First-principles data

Within rev-vdW-DF2, atomic Cl adsorbed on Al-terminated θ-CuAl2(001) precovered with 5.5 Cl per nm² (1.46 nm² cell) is found to have a shortest Cl-Al distance (adsorbate Cl, surface Al) of 2.34 angstrom.
gaseous ZrF3(NH2)⁻ (doublet, anion of: amidotrifluorozirconium) was studied in ωB97X-D3(BJ), where its Hirshfeld charge of the zirconium atom equals 0.41 e, its q_Hirshfeld per F atom equals -0.37 e, its q_Hirshfeld(NH2 ligand) equals -0.30 e, its Hirshfeld Nα − Nβ for the Zr atom equals 0.92, its per-atom F Hirshfeld spin population equals 0.02 and its amido ligand spin population (Hirshfeld) equals 0.03.
Within r2SCAN+rVV10, an antiparallel bilayer of HfSe2 in AbC AcB stacking (sites lettered from the bottom, anions in capitals, in an applied vertical field D/ε0, positive upward, atoms held fixed, steps are vacuum above minus below, without the applied field's own drop) (remark: not checked against measurements) is found to have a ΔV at D/ε0 = 2 V/nm of 2109.4 mV.
Si(CH3)(OH)2–OH + F⁻(aq) (Si–O cleavage, low-k OSG cluster model) (3 further explicit waters, etchant at 1 mol/L, associative path) was studied in r2SCAN-D4/SMD//B3LYP-D4 (remark: this method missed its lab check; the change with temperature is unreliable), where its log10(k_Eyring/s⁻¹) per bond at 80 °C with 1 mol/L etchant equals 0.1.
the MoSi2(10-11) surface reaction SiI3OH* → SiI2OH* + I* (hexagonal crystal structure, Si-terminated slab) was studied in harmonic transition-state theory on RPBE//rev-vdW-DF2 (remark: the reactant is unbound in this method, so this means little), where its log₁₀ of the forward rate constant kf (s⁻¹) at 200 °C equals 2.8, its log₁₀ of the forward rate constant kf (s⁻¹) at 300 °C equals 4.5 and its log₁₀ of the forward rate constant kf (s⁻¹) at 400 °C equals 5.7.
Within rev-vdW-DF2, the loss of one H atom from adsorbed COH to the Mo(111) surface, leaving CO* and H* (remark: not checked against measurements) is found to have a ΔEr (each adsorbed species calculated separately) of -0.92 eV.
the aqueous cleavage of the Si-O bond of Si(OH)3-OAs(OH)2 (a cluster model of arsenic-doped oxide) by water (3 further explicit waters, in pure water, associative path) was studied in r2SCAN-D4/SMD//B3LYP-D4 (remark: this method missed its lab check; the change with temperature is unreliable), where its log10 of the per-bond transition state theory rate in s⁻¹ at 80 °C in pure H2O equals 1.4 and its log10 of the per-bond transition state theory rate in s⁻¹ at 160 °C in pure H2O equals 1.8.
a Pca2_1-phase Hf0.5Zr0.5O2(001) slab between two NbN(001) contacts held at the same potential (8 cation planes thick, ordered alloy, rock-salt NbN strained to fit the film, abrupt single-domain model, polarization counted from cubic fluorite, at the interface that the polarization points away from) was studied in r2SCAN+rVV10 (remark: not checked against measurements; the electrode is strained by up to 6.6%; the film became distorted at an interface; the film reconstructed here), where its interfacial separation (outermost film cations to first electrode plane) equals 2.66 angstrom, its first-layer buckling of the electrode equals 0.27 angstrom, its areal Bader charge density of the nearer half of the electrode equals 1.59 e/nm², its mean O Bader charge (outermost O sites of the film) equals -1.34 e and its furthest extent of the film's oxygen beyond its last cation layer towards the electrode equals 0.75 angstrom.
Within r2SCAN-D4//ωB97X-D3(BJ), the gas-phase dissociative electron attachment e⁻ + ZnEt(OSiH3) → Zn(OSiH3) + C2H5⁻ (remark: not checked against measurements) is found to have a thermodynamic threshold energy at 0 K of 3.24 eV.
Within RPBE//rev-vdW-DF2, the reaction SiCl3N(C(CH3)(NCH(CH3)2))(CH(CH3)2)* → SiCl2N(C(CH3)(NCH(CH3)2))(CH(CH3)2)* + Cl* on Si-terminated CoSi2(111) (remark: not checked against measurements; a lower, chelated state may have been missed) is found to have a ΔEr (each adsorbed species calculated separately) of -0.63 eV.
Within r2SCAN+rVV10, the reaction OH* + Hacac → acac* + H2O (Hacac = acetylacetone (enol)) on a-Al2O3 (7.2 OH/nm²) (1.11 nm² cell) (remark: this method missed its lab check on barriers; one patch of a glass that a learned potential made; the slab has a lower form) is found to have a ΔE‡ (from the adsorbed state) of 0.59 eV and an ETS − E(separated reactants) of -0.85 eV.
Within r2SCAN-D4//ωB97X-D3(BJ), the gas-phase dissociative electron attachment e⁻ + HMe-amd → CH3NC(CH3)NH⁻ + CH3 (parent molecule: N,N'-dimethylacetamidine) (remark: not checked against measurements) is found to have a thermodynamic threshold energy at 0 K of 1.23 eV.